Compound  Space group  System  Functional  Remark  Result
Nb2CuCS2  P3m1  -  rev-vdW-DF2  -  average DOS within approximately ±0.2 eV of the Fermi level 0.278 states/eV per atom
MgYSn2  P4/mmm  +1.5% [001]/[110] shear strain  rMS-RPBEl  -  average DOS within approximately ±0.2 eV of the Fermi level 0.461 states/eV per atom; avg. Fermi velocity vF 7.151 10⁵ m/s; strain energy 0.525 meV atom⁻¹; shear stress σs 0.440 GPa
AlInGa2N2As2  Pm  (001)-plane biaxial strain: +1.5%  PBEsol+D3(BJ)  -  average DOS within approximately ±0.2 eV of the Fermi level 0.025 states/eV per atom
HgP2  P6_3/mmc  pressurized to 8 GPa  HSE06+D3(BJ)  doubtful: it relaxed to a cell whose proportions differ from the given one's by over 8%  average DOS within approximately ±0.2 eV of the Fermi level 0.227 states/eV per atom
AgRhSe2  R-3m  -  DFT (PBEsol)  -  average DOS within approximately ±0.2 eV of the Fermi level 0.372 states/eV per atom; avg. Fermi velocity vF 3.113 10⁵ m/s; Hill shear modulus 10.56 GPa; E_VRH 30.45 GPa; elastic stiffness constant C11 108.9 GPa; elastic stiffness constant C12 84.55 GPa
B2 HfRh  -  -  r2SCAN meta-GGA  -  average DOS within approximately ±0.2 eV of the Fermi level 0.860 states/eV per atom; avg. Fermi velocity vF 5.800 10⁵ m/s
ordered TaIn0.5Al0.5  I-4m2  with the lattice vectors of Zr2InAl  r2SCAN meta-GGA  -  average DOS within approximately ±0.2 eV of the Fermi level 0.769 states/eV per atom; avg. Fermi velocity vF 3.755 10⁵ m/s; free-carrier plasma energy averaged over all directions 4.059 eV; ab-plane unscreened plasma frequency 3.277 eV; ħω_p,c 5.287 eV; ρ0λ averaged over transport directions 13.27 10⁻¹⁶ Ω m²
Mo3W2Al  P4/mmm  -  HSE06 hybrid DFT  -  average DOS within approximately ±0.2 eV of the Fermi level 0.797 states/eV per atom